Simulation summary

NaCd2GaTe4 (space group I-42m, no. 121); r2SCAN+rVV10 shifted to the HSE06 gap; RI at 589 nm (polarization ⊥ c) 3.02; refractive index n in the crystallographic c direction at λ = 589 nm 2.96
C9H11N3O4 (space group P21); r2SCAN+rVV10 shifted to the HSE06 gap; n (λ = 589 nm, E at 23° to a) 1.52; index of refraction at 589 nm for light polarized 12° from the c-axis 1.88; b-axis refractive index at 589 nm 2.02
SrCa3Ge2 (space group Pmc2_1, no. 26); r2SCAN shifted to the HSE06 gap; RI at 589 nm (along a) 4.32; b-axis refractive index at 589 nm 5.21; refractive index n in the crystallographic c direction at λ = 589 nm 4.75
BaCuBS3 (space group C2/m, no. 12); r2SCAN shifted to the HSE06 gap; index of refraction at 589 nm for light polarized 13° from the c-axis 2.26; n (λ = 589 nm, E at 11° to a) 2.45; b-axis refractive index at 589 nm 3.29
Y6ZnSi2S14 (space group P3); r2SCAN shifted to the HSE06 gap; RI at 589 nm (polarization ⊥ c) 2.67; refractive index n in the crystallographic c direction at λ = 589 nm 2.66
Gd3ReO8 (space group P2_1/c, no. 14); r2SCAN shifted to the HSE06 gap; refractive index n in the crystallographic c direction at λ = 589 nm 2.47; index of refraction for 589 nm light polarized perpendicular to the bc-plane 2.50; b-axis refractive index at 589 nm 2.52
gadolinium orthovanadate (space group P4/nbm, no. 125); r2SCAN shifted to the HSE06 gap; RI at 589 nm (polarization ⊥ c) 2.24; refractive index n in the crystallographic c direction at λ = 589 nm 2.39
Ca2AlTaO6 (space group P4mm, no. 99); r2SCAN shifted to the HSE06 gap; RI at 589 nm (polarization ⊥ c) 2.06; refractive index n in the crystallographic c direction at λ = 589 nm 1.98